Formula  Symmetry  Functional  Electron affinity χ from a semilocal functional [eV]  IE (semilocal DFT) [eV]  lab value
(0 0 1) AgPbOBr surface  #129  r2SCAN+rVV10  4.17  4.90  -
(0001) 2H-SnS2 surface  #164  r2SCAN+rVV10  5.22  6.81  SnS2 (P-3m1): electron affinity = 4.16 eV (single crystal, 300 K, slight surface contamination, possible band bending, XPS and IPES), ionisation energy = 6.44 eV (single crystal, 300 K, slight surface contamination, possible band bending, XPS)
(0 0 1) Cu2WS4 surface  #111  r2SCAN+rVV10  4.38  5.84  -
(1 0 -1) PbZrSi2O8 surface  #12  r2SCAN+rVV10  6.18  8.17  -